Ca2RhGa6 [C2/m]; r2SCAN meta-GGA; R(450 nm) 58 %; R(550 nm) 62 %; R(633 nm) 63 %; R(650 nm) 63 %
Ca5VO6 [C2/m, No. 12]; r²SCAN+U; hole effective mass at 9° from the a* axis 8.0 m_e; m_h at 9° to [001] 17 m_e; hole effective mass along the b axis 19 m_e